Task: estimate the r2SCAN+D3(BJ) result for rutile SnO2 (P42/mnm).
Answer: theoretical energy gap 1.78 eV
Experiment gives it a band gap of 3.5 eV (n-type electrode).

Q: What does mTASK give for Ge6Se5Te (C2/m, No. 12)?
A: The theoretical energy gap is 0.36 eV.

Q: What does r2SCAN meta-GGA give for CdHg4Se3Te2 (Imm2, No. 44) (biaxially strained by +1.6% in the (001) plane, cell otherwise fixed)?
A: The theoretical energy gap is 0.00 eV.

Q: What does DD-r2SCANH give for 3R-CuLaO2 (under biaxial strain of +1.2% in the (0001) plane)?
A: The theoretical energy gap is 4.53 eV.

Task: estimate the DFT (PBEsol) result for AgHg2GaS4 (I-42m) (+2% biaxial strain in the (001) plane) (remark: doubtful: the gap is so narrow that the bands may be crossed or inverted).
Answer: theoretical energy gap 0.10 eV

Q: What does HSE06 hybrid DFT give for TaRuAs (tantalum ruthenium arsenide) (F-43m, No. 216)?
A: The theoretical energy gap is 1.31 eV.

Q: What does mTASK give for hafnon (HfO4Si) (strained +4.5% in shear between [110] and [001])?
A: The theoretical energy gap is 7.12 eV.
In the lab, unstrained HfO4Si (amorphous) shows a band gap of 6.0 eV.

Q: What does r2SCAN+rVV10 give for intermetallic NbTiAl (Imma, No. 74)?
A: The theoretical energy gap is 0.00 eV.

Q: What does HSE06 hybrid DFT give for I2O2Pb2Zn (C2/m, No. 12)?
A: The theoretical energy gap is 3.13 eV.

Q: What does HSE12 give for Rb4Li2BiSb (Amm2) (-3% uniaxial strain along [001])?
A: The theoretical energy gap is 1.27 eV.

Task: estimate the r2SCAN+rVV10 result for BaFe2PAs (I4mm) (-0.75% uniaxial strain along [100]).
Answer: theoretical energy gap 0.00 eV

Q: What does DD-r2SCANH give for LaO6SbSn (P312, No. 149)?
A: The theoretical energy gap is 6.36 eV.

Task: estimate the BLYP result for PbZrO3 (lead zirconium oxide) (P21/m, No. 11) (under an applied pressure of 16 GPa).
Answer: theoretical energy gap 2.19 eV

Q: What does optB88-vdW give for chalcopyrite CuGaTe2 (uniaxial [001] strain of +1.5%)?
A: The theoretical energy gap is 0.00 eV.
Experiment gives unstrained CuGaTe2 (chalcopyrite, I-42d) a band gap of 1.23 eV.

Task: estimate the r2SCAN meta-GGA result for intermetallic ZrSn2 (Cmcm, No. 63).
Answer: theoretical energy gap 0.00 eV

Q: What does MS0 give for intermetallic Nb10MnRe (I4/mmm, No. 139)?
A: The theoretical energy gap is 0.00 eV.